Computed values

a-InGaZnO (In:Ga:Zn = 5:1:3), O atom (neighbours Ga at 1.81 Å (which has 4 O), In at 2.10 Å (6 O), In at 2.27 Å (5 O); 3.37 Å from the defect) at an O vacancy (charge 0; the missing O was bonded to 4 In; nearest metals In at 1.8 Å, In at 1.9 Å, In at 1.9 Å, In at 3.6 Å and In at 3.7 Å) by r2SCAN with a full core hole (remark: such values missed their lab check; a learned potential made the glass) => O K-edge XAS onset shift vs. the same atom in the defect-free structure -0.01 eV, shift in the center of gravity of the O K-edge absorption relative to the same atom without the defect 0.21 eV
a-InGaO (In:Ga = 2:1), O atom (neighbours Ga at 1.92 Å (which has 4 O), Ga at 1.93 Å (6 O), In at 2.23 Å (4 O), In at 2.62 Å (7 O); 2.34 Å from the defect) at an O vacancy (charge 0; the missing O was bonded to 2 In and 1 Ga; nearest metals In at 1.5 Å, In at 1.8 Å, Ga at 1.9 Å, Ga at 3.5 Å and In at 3.6 Å) by r2SCAN with a full core hole (remark: such values missed their lab check; a learned potential made the glass) => O K-edge XAS onset shift vs. the same atom in the defect-free structure -0.17 eV, shift in the center of gravity of the O K-edge absorption relative to the same atom without the defect -0.30 eV
low-density amorphous structure of InGaZnO4 at 4.75 grams per cubic centimetre, O atom (neighbours Ga at 1.82 Å (which has 4 O), Ga at 1.85 Å (4 O), In at 2.15 Å (5 O); 3.75 Å from the defect) at an O vacancy (charge +2; the missing O was bonded to 1 In, 1 Ga and 2 Zn; nearest metals Zn at 1.9 Å, Ga at 2.2 Å, In at 2.6 Å, Zn at 2.7 Å and Zn at 3.0 Å) by r2SCAN with half a core hole (remark: such values missed their lab check; a learned potential made the glass; includes a lasting rearrangement of the glass) => O K-edge XAS onset shift vs. the same atom in the defect-free structure -0.53 eV, shift in the center of gravity of the O K-edge absorption relative to the same atom without the defect 0.37 eV
a-GaZnO (Ga:Zn = 5:1), O atom (of a hydroxyl; neighbours Zn at 1.98 Å (which has 5 O), Ga at 2.11 Å (5 O), Ga at 2.18 Å (5 O); H at 0.969 Å; 0.97 Å from the defect) at interstitial H (charge +1; as a hydroxyl; nearest metals Ga at 2.4 Å, Zn at 2.4 Å, Ga at 2.6 Å, Ga at 3.1 Å and Ga at 3.2 Å) by r2SCAN with a full core hole (remark: such values missed their lab check; a learned potential made the glass) => O K-edge XAS onset shift vs. the same atom in the defect-free structure 1.70 eV, shift in the center of gravity of the O K-edge absorption relative to the same atom without the defect 0.34 eV
a-InZnO (In:Zn = 1:3), O atom (of a hydroxyl; neighbours Zn at 2.06 Å (which has 4 O), Zn at 2.07 Å (4 O), Zn at 2.12 Å (4 O); H at 0.972 Å; 0.97 Å from the defect) at interstitial H (charge +1; as a hydroxyl; nearest metals Zn at 2.3 Å, Zn at 2.4 Å, Zn at 2.5 Å, Zn at 2.8 Å and In at 3.3 Å) by r2SCAN with half a core hole (remark: such values missed their lab check; a learned potential made the glass; includes a lasting rearrangement of the glass) => O K-edge XAS onset shift vs. the same atom in the defect-free structure 2.42 eV, shift in the center of gravity of the O K-edge absorption relative to the same atom without the defect 0.99 eV
a-InGaO (In:Ga = 1:1), O atom (of a hydroxyl; neighbours In at 2.22 Å (which has 5 O), In at 2.23 Å (5 O), In at 2.23 Å (6 O); H at 1.019 Å; 1.02 Å from the defect) at interstitial H (charge +1; as a hydroxyl; nearest metals Ga at 2.4 Å, In at 2.6 Å, In at 2.6 Å, In at 2.7 Å and In at 2.9 Å) by LAK with a full core hole on r2SCAN geometries (remark: such values missed their lab check; a learned potential made the glass) => O K-edge XAS onset shift vs. the same atom in the defect-free structure 2.00 eV, shift in the center of gravity of the O K-edge absorption relative to the same atom without the defect 1.26 eV
amorphous Ga-Zn oxide (Ga:Zn = 1:1), O atom (neighbours Ga at 1.86 Å (which has 4 O), Ga at 1.86 Å (5 O), Zn at 2.21 Å (4 O), Zn at 2.27 Å (5 O); 2.61 Å from the defect) at an O vacancy (charge +2; the missing O was bonded to 2 Ga and 1 Zn; nearest metals Zn at 1.5 Å, Ga at 2.1 Å, Ga at 2.9 Å, Zn at 3.1 Å and Ga at 3.3 Å) by r2SCAN with a full core hole (remark: such values missed their lab check; a learned potential made the glass; includes a lasting rearrangement of the glass) => O K-edge XAS onset shift vs. the same atom in the defect-free structure -0.29 eV, shift in the center of gravity of the O K-edge absorption relative to the same atom without the defect -0.28 eV
a-InGaO (In:Ga = 1:2), O atom (neighbours Ga at 1.94 Å (which has 5 O), In at 2.20 Å (6 O), In at 2.22 Å (5 O), In at 2.46 Å (5 O); 1.55 Å from the defect) at an O vacancy (charge 0; the missing O was bonded to 2 In and 1 Ga; nearest metals Ga at 1.6 Å, In at 1.7 Å, In at 2.7 Å, In at 2.9 Å and Ga at 3.4 Å) by LAK with a full core hole on r2SCAN geometries (remark: such values missed their lab check; a learned potential made the glass) => O K-edge XAS onset shift vs. the same atom in the defect-free structure -0.86 eV, shift in the center of gravity of the O K-edge absorption relative to the same atom without the defect -0.49 eV
a-InGaZnO (In:Ga:Zn = 3:2:1), O atom (of a hydroxyl; neighbours Ga at 1.90 Å (which has 4 O), Zn at 2.00 Å (5 O); H at 1.000 Å; 1.0 Å from the defect) at interstitial H (charge +1; as a hydroxyl; nearest metals Ga at 2.2 Å, Ga at 2.4 Å, Zn at 2.5 Å, In at 3.0 Å and In at 3.0 Å) by LAK with a full core hole on r2SCAN geometries (remark: such values missed their lab check; a learned potential made the glass) => O K-edge XAS onset shift vs. the same atom in the defect-free structure 1.96 eV, shift in the center of gravity of the O K-edge absorption relative to the same atom without the defect 1.11 eV
amorphous In-Ga-Zn oxide (In:Ga:Zn = 1:4:1), O atom (neighbours Ga at 1.87 Å (which has 4 O), Ga at 1.92 Å (4 O), Ga at 2.12 Å (5 O); 3.95 Å from the defect) at an O vacancy (charge +2; the missing O was bonded to 1 In and 2 Ga; nearest metals Ga at 2.4 Å, In at 2.5 Å, Ga at 2.9 Å, Ga at 2.9 Å and Ga at 3.3 Å) by LAK with a full core hole on r2SCAN geometries (remark: such values missed their lab check; a learned potential made the glass) => O K-edge XAS onset shift vs. the same atom in the defect-free structure -0.77 eV, shift in the center of gravity of the O K-edge absorption relative to the same atom without the defect -0.25 eV